Relaxed structures from a DFT study of As on N's site in Al7BN8 (Cm)

They can include metastable forms and reference structures, such as a clean host or a free molecule. Learned potentials proposed many of the starting structures, and made any amorphous part.

A periodic cell (Al42AsB6N47, charge +4), relaxed in r2SCAN with forces of up to 0.21 eV/Å left:
96
Lattice="9.7657 0 0.0055 4.8829 -9.1373 0.0027 -0.0177 0 -10.5579" pbc="T T T"
N 12.952 -6.159 -10.46
Al 9.701 -6.116 -10.545
N 8.007 -3.109 -10.549
N 3.087 -0.039 -10.521
Al 4.955 -0.038 -10.54
Al 12.183 -7.741 -9.886
Al 12.22 -4.638 -9.651
Al 7.342 -1.622 -9.699
N 10.378 -1.593 -9.738
Al 2.488 -1.544 -9.663
Al 7.393 -7.7 -9.641
N 10.312 -7.611 -9.647
N 5.47 -4.555 -9.596
Al 7.369 -4.568 -9.636
N 10.358 -4.639 -9.618
N 5.479 -1.568 -9.64
N 5.396 -7.731 -9.41
Al 4.177 -6.701 -8.086
N 12.553 -7.822 -8.047
Al 9.755 -1.748 -8.042
Al 10.663 -7.532 -7.85
Al 9.778 -4.56 -7.863
Al 5.036 -1.481 -7.868
N 3.072 -4.761 -7.75
N 7.888 -4.513 -7.791
Al 5.071 -4.369 -7.813
N 7.901 -1.764 -7.822
N 3.13 -1.416 -7.765
N 7.485 -7.985 -7.687
As 5.654 -8.595 -7.614
N 10.408 -9.102 -6.963
N 5.443 -5.926 -6.988
B 7.348 -3.051 -6.951
N 10.452 -3.052 -7.01
Al 7.407 -0.172 -6.982
Al 7.278 -6.104 -6.948
N 10.638 -5.943 -6.9
Al 2.518 -3.005 -6.941
N 5.743 -2.941 -6.945
B 3.017 -0.125 -6.934
B 12.082 -5.64 -6.666
N 12.721 -6.011 -5.362
N 7.877 -3.05 -5.403
N 3.032 -0.04 -5.423
N 12.843 -9.122 -5.25
N 7.977 -6.109 -5.269
Al 9.765 -3.026 -5.278
Al 9.835 -9.126 -5.219
Al 9.827 -6.068 -5.192
Al 4.873 -6.025 -5.248
N 3.13 -3.052 -5.231
Al 5.009 -3.025 -5.204
Al 4.882 -9.062 -5.089
Al 7.383 -7.586 -4.351
N 5.495 -7.539 -4.351
Al 7.376 -4.603 -4.352
N 10.392 -1.493 -4.401
N 10.357 -7.606 -4.334
Al 12.214 -7.614 -4.338
N 5.502 -4.569 -4.325
Al 2.467 -4.479 -4.263
N 10.36 -4.517 -4.337
Al 2.511 -1.562 -4.343
N 5.498 -1.49 -4.324
Al 7.364 -1.519 -4.346
Al 4.941 -7.624 -2.56
Al 4.962 -4.558 -2.558
Al 9.825 -4.607 -2.565
Al 4.949 -1.552 -2.555
Al 9.846 -1.525 -2.58
N 12.802 -7.739 -2.527
Al 9.842 -7.618 -2.545
N 7.921 -7.511 -2.513
N 7.914 -4.75 -2.508
N 3.048 -4.454 -2.468
N 3.029 -1.671 -2.505
N 7.929 -1.434 -2.543
B 7.334 -6.123 -1.752
N 10.597 -3.068 -1.769
B 7.331 -0.085 -1.753
N 5.539 -9.133 -1.713
N 5.712 -6.116 -1.721
N 10.43 -6.104 -1.676
Al 12.274 -6.103 -1.684
B 2.449 -3.068 -1.718
N 5.545 -3.06 -1.694
Al 7.38 -3.086 -1.714
Al 2.494 -0.021 -1.706
N 5.698 -0.022 -1.728
N 7.863 -0.112 -0.22
N 7.81 -6.145 -0.073
N 2.982 -3.096 -0.091
Al 5.085 -6.076 0.003
Al 4.87 -3.064 -0.001
Al 9.894 -3.131 -0.044
Al 9.734 -0.087 -0.025

A periodic cell (Al42AsB6N47, charge +4, atomic moments summing to 1.3 μB), relaxed in r2SCAN with forces of up to 0.23 eV/Å left:
96
Lattice="9.7657 0 0.0055 4.8829 -9.1373 0.0027 -0.0177 0 -10.5579" pbc="T T T"
Al 9.695 -6.088 -10.545
N 12.924 -6.127 -10.466
N 8.014 -3.08 -10.535
N 3.079 -0.016 -10.517
Al 4.937 -0.016 -10.535
Al 12.158 -7.72 -9.913
Al 7.32 -7.668 -9.683
N 5.419 -7.598 -9.666
Al 7.328 -1.589 -9.712
N 10.301 -7.588 -9.648
Al 2.452 -4.613 -9.639
Al 7.352 -4.552 -9.646
N 10.351 -4.611 -9.599
N 5.454 -4.541 -9.61
N 5.467 -1.55 -9.64
Al 2.498 -1.512 -9.638
N 10.373 -1.509 -9.65
Al 4.316 -6.908 -8.283
N 12.568 -7.832 -8.074
Al 9.675 -1.788 -8.006
Al 10.677 -7.548 -7.856
Al 5.042 -1.507 -7.862
Al 9.776 -4.579 -7.846
N 7.877 -4.525 -7.793
Al 4.994 -4.44 -7.829
N 7.851 -1.777 -7.817
N 7.482 -7.998 -7.677
N 3.045 -4.705 -7.734
N 3.125 -1.418 -7.747
As 5.733 -8.645 -7.348
N 10.415 -9.119 -6.958
N 5.419 -6.062 -7.035
Al 7.286 -6.118 -6.958
B 7.321 -3.091 -6.953
N 10.426 -3.054 -6.988
N 5.718 -3.011 -6.96
Al 7.413 -0.165 -6.984
N 10.648 -5.958 -6.906
Al 2.499 -3.001 -6.929
B 3.038 -0.141 -6.902
B 12.108 -5.638 -6.691
N 12.728 -6.018 -5.365
N 7.871 -3.063 -5.408
N 3.069 -0.05 -5.384
Al 4.862 -6.061 -5.259
N 7.98 -6.119 -5.278
Al 9.76 -3.049 -5.253
N 7.98 -0.001 -5.253
Al 9.855 -9.132 -5.207
Al 9.839 -6.082 -5.197
N 3.124 -3.05 -5.223
Al 4.999 -3.037 -5.216
Al 4.899 -9.133 -5.003
N 5.506 -7.563 -4.356
N 5.5 -4.588 -4.363
Al 7.375 -4.612 -4.357
Al 7.399 -7.596 -4.343
N 10.372 -7.611 -4.328
Al 12.228 -7.617 -4.343
Al 2.467 -4.485 -4.268
N 10.361 -4.538 -4.325
Al 2.518 -1.573 -4.315
N 10.4 -1.552 -4.341
N 5.502 -1.508 -4.325
Al 7.363 -1.536 -4.345
Al 4.948 -7.615 -2.562
Al 9.831 -4.595 -2.55
Al 4.962 -4.541 -2.591
N 12.808 -7.725 -2.53
Al 9.848 -7.608 -2.541
N 7.928 -7.5 -2.512
N 7.922 -4.731 -2.519
N 3.05 -4.435 -2.473
N 3.042 -1.666 -2.487
Al 4.958 -1.542 -2.548
Al 9.841 -1.536 -2.545
N 7.926 -1.429 -2.544
N 5.723 -6.083 -1.789
B 7.342 -6.1 -1.759
B 7.333 -0.076 -1.752
N 5.541 -9.135 -1.727
N 10.436 -6.095 -1.673
Al 12.276 -6.079 -1.689
N 5.55 -3.057 -1.698
Al 7.386 -3.078 -1.708
N 10.6 -3.059 -1.728
B 2.454 -3.047 -1.701
Al 2.495 -0.012 -1.703
N 5.699 -0.011 -1.724
N 7.863 -0.091 -0.232
N 7.822 -6.109 -0.096
Al 5.07 -6.027 -0.084
N 2.971 -3.066 -0.079
Al 9.904 -3.086 -0.004
Al 4.861 -3.047 -0.004
Al 9.743 -0.015 -0.027

A periodic cell (Al42AsB6N47, charge -2), relaxed in r2SCAN with forces of up to 0.19 eV/Å left:
96
Lattice="9.7657 0 0.0055 4.8829 -9.1373 0.0027 -0.0177 0 -10.5579" pbc="T T T"
Al 4.867 -9.131 -10.54
N 7.969 -9.129 -10.51
N 7.993 -3.072 -10.538
Al 4.961 -0.015 -10.548
Al 12.23 -7.574 -9.769
N 5.489 -7.57 -9.697
N 10.368 -7.6 -9.693
Al 2.49 -4.591 -9.723
N 10.371 -4.611 -9.66
N 5.475 -1.554 -9.658
Al 7.331 -1.581 -9.669
N 10.359 -1.551 -9.683
Al 7.378 -7.624 -9.629
Al 7.369 -4.556 -9.646
N 5.491 -4.525 -9.643
Al 2.483 -1.489 -9.609
Al 4.772 -7.318 -8.008
Al 9.663 -1.801 -7.988
Al 9.931 -7.625 -7.89
N 12.694 -7.433 -7.919
N 3.033 -4.652 -7.895
Al 9.829 -4.622 -7.882
Al 4.94 -4.518 -7.868
Al 5.041 -1.511 -7.857
N 8.041 -7.724 -7.807
N 7.918 -4.468 -7.811
N 7.818 -1.721 -7.816
N 3.155 -1.414 -7.788
B 12.191 -6.076 -7.077
As 5.653 -9.127 -7.023
N 10.496 -9.13 -6.997
Al 12.352 -9.104 -6.966
Al 7.378 -6.11 -6.982
N 10.568 -6.094 -7.042
N 5.533 -6.003 -6.993
Al 2.507 -3.061 -6.986
B 7.306 -3.056 -6.987
N 10.423 -3.135 -7.009
N 5.702 -3.041 -6.993
B 2.77 -0.006 -6.989
N 12.725 -6.092 -5.625
N 7.878 -3.039 -5.403
N 3.122 -0.008 -5.382
N 8.016 -6.101 -5.259
Al 9.907 -6.091 -5.266
Al 9.79 -3.05 -5.27
Al 9.886 -9.122 -5.249
N 12.791 -9.091 -5.156
Al 4.825 -6.098 -5.237
N 3.112 -3.083 -5.243
Al 4.983 -3.051 -5.248
Al 14.612 -9.133 -4.94
Al 7.405 -7.602 -4.355
N 5.514 -4.576 -4.376
Al 7.381 -4.605 -4.37
N 10.397 -4.554 -4.37
Al 2.51 -1.561 -4.358
N 5.525 -7.575 -4.285
N 10.401 -7.604 -4.34
Al 12.305 -7.466 -4.251
Al 2.557 -4.676 -4.3
N 10.379 -1.579 -4.273
N 5.494 -1.523 -4.339
Al 7.355 -1.505 -4.326
Al 9.877 -7.613 -2.57
Al 4.861 -4.61 -2.625
Al 9.88 -4.579 -2.597
Al 4.93 -1.557 -2.57
Al 4.862 -7.541 -2.55
N 7.952 -7.479 -2.506
N 7.951 -4.713 -2.529
N 3.026 -1.568 -2.513
N 7.916 -1.481 -2.497
Al 9.825 -1.517 -2.511
N 12.75 -7.957 -2.396
N 2.988 -4.216 -2.434
Al 12.348 -6.074 -1.919
N 5.521 -9.1 -1.706
Al 7.36 -9.092 -1.696
N 5.761 -6.061 -1.736
B 7.361 -6.088 -1.738
N 10.466 -6.088 -1.74
N 5.525 -3.085 -1.733
Al 7.363 -3.106 -1.712
B 2.452 -2.978 -1.708
N 10.572 -3.033 -1.724
B 7.336 -0.072 -1.692
N 5.676 -0.048 -1.721
N 7.897 -6.089 -0.115
N 12.915 -6.073 -0.077
N 2.981 -2.995 -0.093
N 7.87 -0.054 -0.078
Al 9.79 -6.098 -0.042
Al 5.019 -6.042 -0.041
Al 9.887 -3.082 -0.016
Al 4.867 -3.045 -0.022

A periodic cell (Al42AsB6N47, charge -1, atomic moments summing to 0.4 μB), relaxed in r2SCAN with forces of up to 0.16 eV/Å left:
96
Lattice="9.7657 0 0.0055 4.8829 -9.1373 0.0027 -0.0177 0 -10.5579" pbc="T T T"
N 7.979 -9.134 -10.509
N 8.003 -3.067 -10.536
Al -0.011 0.001 -10.528
Al 4.971 -0.008 -10.54
N 5.488 -7.573 -9.692
N 10.368 -7.596 -9.676
Al 12.226 -7.574 -9.728
Al 2.487 -4.595 -9.684
Al 7.336 -1.575 -9.673
N 10.366 -1.557 -9.681
N 5.48 -1.55 -9.657
Al 7.378 -7.631 -9.626
N 10.37 -4.616 -9.643
N 5.489 -4.522 -9.637
Al 7.369 -4.55 -9.641
Al 2.49 -1.496 -9.614
Al 4.775 -7.326 -8
Al 9.662 -1.805 -7.988
Al 9.93 -7.626 -7.873
N 12.697 -7.425 -7.876
N 3.033 -4.664 -7.853
Al 9.829 -4.624 -7.866
Al 4.942 -4.515 -7.861
Al 5.044 -1.511 -7.856
N 8.04 -7.724 -7.803
N 7.917 -4.467 -7.805
N 7.816 -1.721 -7.819
N 3.158 -1.414 -7.791
As 5.65 -9.127 -7.02
N 10.494 -9.133 -6.987
Al 12.349 -9.119 -6.966
Al 7.381 -6.111 -6.984
N 10.576 -6.094 -7.012
B 12.189 -6.074 -7.036
N 5.537 -6.005 -6.997
B 7.303 -3.062 -6.987
N 10.421 -3.134 -7.001
Al 2.502 -3.046 -6.987
N 5.701 -3.042 -6.987
B 2.767 -0.004 -6.992
N 12.738 -6.091 -5.526
N 7.871 -3.043 -5.397
N 3.111 -0.005 -5.376
Al 4.857 -6.1 -5.261
N 8.004 -6.101 -5.253
Al 9.887 -6.091 -5.255
Al 9.778 -3.044 -5.269
Al 9.871 -9.129 -5.248
N 12.79 -9.111 -5.159
N 3.109 -3.063 -5.247
Al 4.982 -3.049 -5.246
Al 14.612 -9.136 -4.939
Al 7.394 -7.602 -4.353
N 5.498 -4.585 -4.366
Al 7.373 -4.605 -4.368
N 10.385 -4.551 -4.362
Al 2.507 -1.55 -4.356
N 5.506 -7.565 -4.273
N 10.387 -7.608 -4.332
Al 12.268 -7.535 -4.284
Al 2.52 -4.607 -4.336
N 10.378 -1.579 -4.266
N 5.491 -1.524 -4.332
Al 7.35 -1.515 -4.324
Al 9.853 -7.609 -2.564
Al 4.913 -4.573 -2.603
Al 9.857 -4.585 -2.591
Al 4.939 -1.544 -2.564
Al 4.915 -7.578 -2.522
N 7.935 -7.485 -2.502
N 7.936 -4.707 -2.525
N 3.018 -4.308 -2.47
N 3.032 -1.605 -2.507
Al 9.835 -1.53 -2.505
N 7.921 -1.446 -2.492
N 12.781 -7.87 -2.429
Al 12.307 -6.079 -1.816
N 5.533 -9.122 -1.691
Al 7.371 -9.116 -1.687
N 5.736 -6.059 -1.734
B 7.352 -6.088 -1.726
N 10.447 -6.09 -1.726
N 5.536 -3.064 -1.719
Al 7.373 -3.084 -1.703
N 10.587 -3.058 -1.726
B 2.46 -3.016 -1.712
N 5.69 -0.024 -1.723
B 7.342 -0.04 -1.697
N 7.884 -6.089 -0.116
N 2.984 -3.021 -0.102
N 7.873 -0.031 -0.086
Al 9.777 -6.099 -0.022
N 12.911 -6.075 -0.035
Al 5.018 -6.042 -0.023
Al 9.898 -3.09 -0.01
Al 4.871 -3.041 -0.01

A periodic cell (Al42AsB6N47, charge +1, atomic moments summing to 0.6 μB), relaxed in r2SCAN with forces of up to 0.19 eV/Å left:
96
Lattice="9.7657 0 0.0055 4.8829 -9.1373 0.0027 -0.0177 0 -10.5579" pbc="T T T"
Al 5.017 -6.059 -10.553
N 12.907 -6.094 -10.533
N 8.02 -3.061 -10.544
N 3.106 -0.006 -10.522
Al 4.98 -0.005 -10.545
Al 9.755 -0.015 -10.533
N 10.362 -7.595 -9.662
Al 12.213 -7.587 -9.696
N 5.481 -1.551 -9.669
Al 7.332 -1.568 -9.702
N 10.377 -1.559 -9.689
N 5.49 -7.621 -9.618
Al 7.398 -7.644 -9.624
Al 2.487 -4.606 -9.649
N 10.371 -4.617 -9.636
N 5.489 -4.53 -9.626
Al 7.372 -4.542 -9.644
Al 2.507 -1.513 -9.64
Al 4.727 -7.27 -7.968
Al 9.643 -1.835 -8.022
Al 9.931 -7.622 -7.86
Al 9.833 -4.626 -7.858
Al 4.952 -4.502 -7.851
Al 5.05 -1.518 -7.868
N 8.036 -7.73 -7.799
N 12.684 -7.441 -7.824
N 3.038 -4.688 -7.807
N 7.922 -4.46 -7.806
N 7.811 -1.714 -7.838
N 3.165 -1.419 -7.809
As 0.806 -0.021 -7.072
Al 7.391 -6.104 -6.985
N 10.587 -6.09 -6.985
B 12.175 -6.064 -6.978
N 5.541 -6.005 -6.986
B 7.3 -3.068 -6.992
N 10.425 -3.117 -7.005
Al 2.509 -3.036 -6.995
N 5.707 -3.041 -6.985
B 2.801 -0.009 -7.013
N 5.589 -0.002 -6.989
Al 7.43 -0.013 -6.982
N 7.971 -9.135 -5.385
N 12.749 -6.089 -5.395
N 7.868 -3.041 -5.401
Al 9.848 -9.133 -5.254
Al 4.883 -6.072 -5.262
N 7.999 -6.092 -5.255
N 3.117 -3.039 -5.262
Al 9.764 -3.041 -5.283
N 12.798 -9.13 -5.193
Al 9.869 -6.083 -5.246
Al 4.991 -3.043 -5.245
Al 14.588 -9.084 -4.929
Al 7.4 -7.586 -4.358
Al 7.372 -4.6 -4.369
Al 2.486 -4.529 -4.372
N 10.374 -4.537 -4.361
Al 2.521 -1.54 -4.37
N 10.365 -7.61 -4.332
Al 12.216 -7.602 -4.333
N 5.504 -7.542 -4.282
N 5.494 -4.579 -4.35
N 5.487 -1.515 -4.334
Al 7.341 -1.526 -4.339
N 10.385 -1.535 -4.334
Al 9.833 -7.602 -2.561
Al 9.837 -4.592 -2.593
Al 4.958 -4.547 -2.581
Al 4.95 -1.534 -2.565
N 12.809 -7.737 -2.506
Al 4.959 -7.592 -2.511
N 7.922 -7.493 -2.506
N 7.925 -4.703 -2.524
N 3.044 -4.442 -2.529
N 3.035 -1.647 -2.517
Al 9.848 -1.529 -2.534
N 7.933 -1.404 -2.513
N 10.604 -3.069 -1.759
N 5.54 -9.133 -1.699
N 5.721 -6.067 -1.722
B 7.347 -6.092 -1.719
N 10.431 -6.088 -1.712
Al 12.269 -6.08 -1.699
B 2.464 -3.055 -1.734
Al 7.386 -3.062 -1.707
N 5.548 -3.045 -1.713
Al 2.499 -0.002 -1.692
N 5.711 0.001 -1.736
B 7.34 -0.002 -1.72
N 7.864 -6.096 -0.116
N 2.986 -3.061 -0.128
N 7.876 -0.006 -0.117
Al 9.757 -6.099 -0.007
Al 9.915 -3.098 -0.028
Al 4.876 -3.049 -0.009

A periodic cell (Al42AsB6N47, charge +3, atomic moments summing to 0.6 μB), relaxed in r2SCAN with forces of up to 0.24 eV/Å left:
96
Lattice="9.7657 0 0.0055 4.8829 -9.1373 0.0027 -0.0177 0 -10.5579" pbc="T T T"
Al 4.834 -3.05 -10.553
N 12.911 -6.066 -10.536
N 8.013 -3.054 -10.539
N 3.099 0.001 -10.514
Al 4.964 -0.005 -10.534
Al 7.338 -1.468 -9.9
N 5.509 -7.637 -9.65
Al 12.231 -7.565 -9.716
Al 2.47 -4.588 -9.654
N 5.461 -1.56 -9.66
N 10.302 -1.566 -9.73
Al 2.406 -1.476 -9.689
Al 7.406 -7.635 -9.63
N 10.373 -7.601 -9.649
N 10.346 -4.617 -9.624
N 5.479 -4.533 -9.607
Al 7.351 -4.53 -9.638
Al 9.421 -1.94 -8.13
N 7.722 -1.341 -8.07
Al 4.81 -7.324 -8.007
Al 9.951 -7.63 -7.863
Al 4.907 -4.541 -7.853
Al 5.832 -1.583 -7.869
N 8.052 -7.7 -7.754
N 12.755 -7.362 -7.822
Al 9.846 -4.671 -7.848
N 3.011 -4.61 -7.803
N 7.909 -4.479 -7.735
N 2.583 -1.123 -7.666
As 0.896 -0.289 -7.202
Al 12.334 -8.984 -6.99
N 5.547 -6.057 -6.987
N 10.613 -6.111 -6.979
B 12.206 -6.033 -6.965
N 10.317 -3.122 -7.027
Al 2.394 -3.016 -6.964
N 5.578 -0.013 -6.967
B 7.862 -8.973 -6.891
Al 7.387 -6.141 -6.932
N 5.78 -3.167 -6.919
B 7.249 -3.503 -6.728
N 7.996 -9.084 -5.355
N 12.764 -6.07 -5.408
N 7.862 -3.123 -5.382
Al 4.887 -6.081 -5.258
Al 9.764 -3.082 -5.272
N 3.113 -3.015 -5.284
N 12.883 -9.13 -5.245
N 8.019 -6.094 -5.225
Al 9.896 -6.098 -5.234
Al 4.974 -3.051 -5.212
Al 4.996 0.001 -5.224
Al 4.909 -9.121 -4.954
N 10.394 -4.553 -4.362
Al 2.501 -4.523 -4.365
N 10.406 -1.573 -4.354
Al 7.365 -1.526 -4.361
N 5.533 -7.561 -4.318
Al 7.422 -7.568 -4.309
N 10.405 -7.622 -4.328
Al 12.258 -7.596 -4.347
Al 7.364 -4.653 -4.284
N 5.491 -4.592 -4.334
Al 2.538 -1.534 -4.35
N 5.51 -1.523 -4.339
Al 9.856 -7.601 -2.554
Al 9.855 -4.601 -2.592
Al 4.955 -4.546 -2.561
Al 4.971 -1.531 -2.556
N 12.823 -7.716 -2.542
Al 4.971 -7.593 -2.535
N 7.941 -7.481 -2.481
N 7.941 -4.719 -2.49
N 3.05 -4.419 -2.526
N 3.053 -1.641 -2.516
Al 9.852 -1.539 -2.55
N 7.942 -1.419 -2.547
B 12.231 -9.083 -1.752
N 10.611 -3.071 -1.777
Al 7.393 -9.133 -1.697
N 10.596 -9.132 -1.73
N 5.73 -6.073 -1.727
B 7.355 -6.095 -1.697
N 10.445 -6.09 -1.704
Al 12.28 -6.067 -1.708
Al 7.388 -3.072 -1.718
B 2.46 -3.049 -1.744
N 5.551 -3.044 -1.696
N 0.672 0 -1.74
N 12.764 -9.07 -0.229
N 7.869 -6.087 -0.084
Al 9.909 -3.118 -0.064
N 2.962 -3.035 -0.103
Al 5.035 -6.055 -0.004
Al 9.762 -6.103 -0.006
Al 9.765 -0.005 -0.029

A periodic cell (Al42AsB6N47, charge +6), relaxed in r2SCAN with forces of up to 0.35 eV/Å left:
96
Lattice="9.7657 0 0.0055 4.8829 -9.1373 0.0027 -0.0177 0 -10.5579" pbc="T T T"
Al 4.966 -6.047 -10.554
Al 9.786 -9.124 -10.487
N 12.875 -6.083 -10.547
N 5.467 -7.639 -9.686
Al 7.355 -7.627 -9.692
Al 2.498 -4.579 -9.663
N 10.385 -4.571 -9.651
Al 2.494 -1.494 -9.688
N 5.47 -1.526 -9.664
Al 7.315 -1.498 -9.708
N 10.359 -1.443 -9.704
N 10.317 -7.564 -9.646
Al 12.178 -7.518 -9.634
N 5.492 -4.527 -9.643
Al 7.366 -4.444 -9.618
Al 9.668 -1.769 -8.064
Al 4.793 -7.368 -8.024
Al 9.901 -7.597 -7.861
Al 4.949 -4.559 -7.877
Al 9.856 -4.577 -7.892
Al 5.061 -1.549 -7.882
N 3.099 -1.37 -7.858
N 7.948 -7.806 -7.834
N 12.752 -7.475 -7.795
N 3.039 -4.704 -7.814
N 7.933 -4.441 -7.816
N 7.88 -1.596 -7.84
N 10.45 -3.016 -7.056
B 3.015 -0.041 -7.129
Al 12.294 -9.122 -6.991
N 5.548 -6.112 -7.012
Al 7.392 -6.097 -7.029
N 10.596 -6.062 -7.018
B 12.196 -6.024 -6.994
B 7.319 -3.157 -6.989
N 5.728 -3.079 -7.018
Al 2.53 -3.042 -7.027
N 5.591 -0.001 -7.009
N 3.079 -0.07 -5.611
N 7.878 -3.107 -5.488
As 0.194 -0.001 -5.541
N 12.732 -6.084 -5.402
Al 9.765 -3.067 -5.361
Al 4.858 -6.09 -5.303
N 8.02 -6.089 -5.308
Al 9.88 -6.041 -5.292
N 3.171 -3.086 -5.315
Al 5.028 -3.098 -5.278
Al 4.973 -0.034 -5.304
N 12.971 -9.121 -5.085
Al 7.556 -7.691 -4.627
Al 7.37 -1.66 -4.454
Al 2.636 -1.573 -4.486
N 10.488 -1.468 -4.531
N 5.521 -7.691 -4.437
N 10.286 -7.626 -4.406
Al 12.105 -7.526 -4.396
N 5.52 -4.645 -4.364
Al 7.387 -4.64 -4.367
Al 2.502 -4.521 -4.374
N 10.37 -4.497 -4.363
N 5.522 -1.523 -4.367
Al 13.673 -9.05 -3.005
N 7.844 -7.894 -2.809
N 8.266 -1.673 -2.82
Al 10.177 -1.8 -2.687
Al 9.71 -7.619 -2.628
Al 6.027 -7.485 -2.611
Al 9.844 -4.63 -2.584
Al 4.969 -4.512 -2.606
N 3.015 -1.789 -2.594
Al 4.963 -1.546 -2.591
N 12.549 -7.766 -2.5
N 7.938 -4.683 -2.466
N 3.079 -4.489 -2.536
N 0.59 -0.019 -1.9
Al 2.557 -0.223 -1.754
N 10.478 -9.101 -1.693
N 10.376 -6.148 -1.745
Al 12.233 -6.055 -1.699
N 5.827 -5.948 -1.681
B 2.526 -3.172 -1.719
N 10.696 -3.189 -1.711
N 5.61 -3.009 -1.744
Al 7.458 -2.967 -1.743
B 11.885 -8.731 -1.46
B 7.292 -5.6 -1.455
N 12.659 -9.043 -0.18
Al 14.596 -9.1 -0.083
N 7.869 -5.993 -0.112
N 3.022 -3.048 -0.147
N 7.951 -9.124 -0.033
Al 9.772 -6.054 -0.012
Al 9.918 -3.056 -0.016
Al 4.912 -3.034 -0.024
N 8.046 -2.974 0.001

A periodic cell (Al42AsB6N47, charge +5, atomic moments summing to 0.5 μB), relaxed in r2SCAN with forces of up to 0.22 eV/Å left:
96
Lattice="9.7657 0 0.0055 4.8829 -9.1373 0.0027 -0.0177 0 -10.5579" pbc="T T T"
Al 9.799 -9.127 -10.492
Al 4.962 -6.046 -10.532
N 5.478 -7.629 -9.716
Al 7.356 -7.627 -9.698
N 10.32 -7.565 -9.655
Al 2.494 -4.58 -9.663
N 10.384 -4.574 -9.651
Al 2.486 -1.496 -9.69
N 5.471 -1.531 -9.671
Al 7.319 -1.519 -9.704
N 10.361 -1.458 -9.731
Al 12.185 -7.514 -9.638
N 5.489 -4.527 -9.633
Al 7.362 -4.448 -9.613
Al 4.811 -7.577 -7.996
Al 9.685 -1.567 -8.022
Al 9.916 -7.592 -7.865
Al 4.936 -4.618 -7.868
Al 9.838 -4.526 -7.893
Al 5.07 -1.561 -7.884
N 3.104 -1.367 -7.86
N 7.958 -7.81 -7.837
N 12.723 -7.446 -7.805
N 3.024 -4.697 -7.815
N 7.918 -4.458 -7.814
N 7.835 -1.677 -7.838
N 10.43 -2.948 -7.071
B 3.012 -0.04 -7.132
N 5.524 -6.202 -7.017
Al 7.373 -6.114 -7.031
N 10.576 -6.037 -7.027
B 12.186 -6.03 -7.02
N 5.705 -3.108 -7.025
B 7.316 -3.127 -7.027
Al 2.514 -3.031 -7.033
N 5.601 -0.005 -7.013
Al 7.442 0.001 -7.023
N 3.068 -0.066 -5.6
As 5.14 -9.134 -5.512
N 7.872 -3.1 -5.486
N 12.723 -6.081 -5.41
Al 9.76 -3.054 -5.368
Al 4.848 -6.107 -5.295
N 8.001 -6.098 -5.303
Al 9.867 -6.042 -5.302
N 3.162 -3.084 -5.317
Al 5.024 -3.099 -5.288
Al 4.971 -0.033 -5.313
N 12.989 -9.117 -5.114
Al 7.534 -7.69 -4.598
Al 2.631 -1.583 -4.468
Al 7.378 -1.641 -4.459
N 10.486 -1.491 -4.479
N 10.286 -7.626 -4.413
Al 12.106 -7.531 -4.417
N 5.513 -4.643 -4.372
Al 7.381 -4.629 -4.379
Al 2.494 -4.526 -4.385
N 10.362 -4.5 -4.375
N 5.522 -1.522 -4.374
N 5.465 -7.664 -4.314
Al 13.746 -8.986 -3.077
N 7.859 -7.898 -2.789
N 8.251 -1.621 -2.808
Al 9.725 -7.626 -2.63
Al 9.847 -4.629 -2.592
Al 4.967 -4.511 -2.612
N 3.034 -1.794 -2.587
Al 10.14 -1.795 -2.65
Al 4.972 -1.546 -2.596
N 12.561 -7.772 -2.51
Al 6.052 -7.468 -2.543
N 7.941 -4.668 -2.474
N 3.076 -4.491 -2.545
N 0.61 -0.02 -1.884
N 10.379 -6.147 -1.752
Al 7.458 -2.95 -1.753
N 10.495 -9.107 -1.699
Al 12.238 -6.064 -1.711
N 5.835 -5.915 -1.659
B 2.526 -3.171 -1.719
N 10.693 -3.194 -1.708
N 5.61 -3.009 -1.748
Al 2.563 -0.236 -1.747
B 11.916 -8.753 -1.478
B 7.297 -5.574 -1.446
N 12.668 -9.051 -0.175
N 3.025 -3.053 -0.15
Al 14.605 -9.105 -0.08
N 7.881 -5.988 -0.114
N 7.965 -9.128 -0.03
Al 9.779 -6.053 -0.013
N 12.889 -6.079 -0.001
Al 9.91 -3.057 0
Al 4.913 -3.039 -0.024
N 8.038 -2.987 -0.011
